Computed values

We ran HSE06 on tetragonal Al4Ga3Ba in P4/mmm, tetragonal and found that its formation energy per atom is -0.3 eV atom⁻¹.
When tetragonal Y2EuO4I in P4/mmm, tetragonal is calculated with PBEsol, the formation energy per atom is -3.1 eV atom⁻¹.
When hexagonal MoNb2Ta2P5 in P-6m2, hexagonal is calculated with PET-OMat-S (machine-learned potential), the formation energy per atom is -0.9 eV atom⁻¹.
When cubic AlY3N in Pm-3m, cubic is calculated with BLYP, the formation energy per atom is -1.1 eV atom⁻¹.
In experiments on Sr2SiO4 (phase not stated), the formation enthalpy is -2305 kJ/mol. We ran SevenNet-l3i5 (machine-learned potential) on tetragonal Sr2SiO4 in I4/mmm, tetragonal and found that its formation energy per atom is -2.8 eV atom⁻¹.
When orthorhombic Ti2TaHfN4 in Pmmm, orthorhombic is calculated with HSE06 (remark: doubtful: it includes the strain energy of another functional's geometry), the formation energy per atom is -1.6 eV atom⁻¹.
When rhombohedral PtRh3La2 in R-3m, rhombohedral is calculated with r2SCAN, the formation energy per atom is -0.9 eV atom⁻¹.
When Sr2Ir2GaSi in P4mm is calculated with MS2 (remark: doubtful: it includes the strain energy of another functional's geometry), the formation energy per atom is -0.5 eV atom⁻¹.
In experiments on K2S2 (P-62m), the formation enthalpy is -432.2 kJ/mol, or -1.12 eV/atom (298 K). We ran PBEsol on hexagonal KS in P63/mmc, hexagonal and found that its formation energy per atom is -1.0 eV atom⁻¹.
When tetragonal Ag4Nb in I4/m, tetragonal is calculated with HSE06, the formation energy per atom is 0.4 eV atom⁻¹.
We ran HSE06 on cubic Ga4AsBi3 in P-43m, cubic and found that its formation energy per atom is -0.1 eV atom⁻¹.
When tetragonal ZnPt3 in P4/mmm, tetragonal is calculated with PBEsol, the formation energy per atom is -0.3 eV atom⁻¹.
When rhombohedral ZnHOF in R3m, rhombohedral (initial symmetry: Cm (No. 8)) is calculated with r2SCAN+D3(BJ)-ATM, the formation energy per atom is -1.8 eV atom⁻¹.
When tetragonal Ni5Cr in P4/mmm, tetragonal is calculated with AM05 (remark: doubtful: it includes the strain energy of another functional's geometry), the formation energy per atom is 0.0 eV atom⁻¹.
When cubic NbTiK2O6 in Fm-3m, cubic is calculated with MS0, the formation energy per atom is -2.6 eV atom⁻¹.
We ran HSE06 on orthorhombic TaSi2CGe2 in Imm2, orthorhombic and found that its formation energy per atom is 0.3 eV atom⁻¹.